| crystal | space group | case | functional | remark | result |
|---|---|---|---|---|---|
| beta-Si3N4 | - | silver at an interstitial site, charge 0, spin 1/2, about C3h symmetry, nucleus: N with 3 Si at 1.73 to 1.74 Å, 5.42 Å from the atom with the most spin, mean of 6 alike | DD-PBE0 on HSE06 geometries | - | ¹⁴N isotropic hyperfine coupling constant 1.61 MHz; ¹⁴N anisotropic hyperfine constant b (A∥ = a + 2b) 0.10 MHz; ¹⁴N quadrupole coupling constant e²qQ/h -2.38 MHz; spin density integrated over the atom's Voronoi cell 0.003 electrons |
| wurtzite AlN | P63mc | O on N's site next to Zr on Al's site, charge +1, spin 1/2, about Cs symmetry, nucleus: N with 3 Al at 1.87 to 1.88 Å and 1 Zr at 2.21 Å, 2.21 Å from the atom with the most spin | DFT-HSE06 | - | ¹⁴N isotropic hyperfine coupling constant -2.60 MHz; ¹⁴N anisotropic hyperfine constant b (A∥ = a + 2b) 1.87 MHz; ¹⁴N quadrupole coupling constant e²qQ/h 0.35 MHz; ηQ 0.15; spin density integrated over the atom's Voronoi cell 0.055 electrons; local s-channel spin population (PAW-sphere projection) -0.001 electrons |
| h-BN | P6_3/mmc, hexagonal | nitrogen-on-boron antisite, at the measured lattice, charge -1, spin 1/2, about Cs symmetry, nucleus: N with 1 N at 1.42 Å and 2 B at 1.43 to 1.47 Å, 1.42 Å from the atom with the most spin, mean of 2 alike | r2SCAN on HSE06 geometries | a lower, rearranged state exists; in a test radical the isotropic part was over 25% off the all-electron value | ¹⁴N isotropic hyperfine coupling constant -2.93 MHz; ¹⁴N anisotropic hyperfine constant b (A∥ = a + 2b) 1.03 MHz |
| gallium nitride (GaN) | - | pair made of substitutional lithium on the gallium site and substitutional indium on the gallium site, charge 0, spin 1, about C1 symmetry, nucleus: N with 3 Ga at 1.94 to 1.96 Å and 1 Li at 2.26 Å, with the most spin | DD-PBE0 on HSE06 geometries | - | ¹⁴N isotropic hyperfine coupling constant 11.4 MHz; ¹⁴N anisotropic hyperfine constant b (A∥ = a + 2b) 16.5 MHz; ¹⁴N quadrupole coupling constant e²qQ/h 3.85 MHz; spin density integrated over the atom's Voronoi cell 0.705 electrons |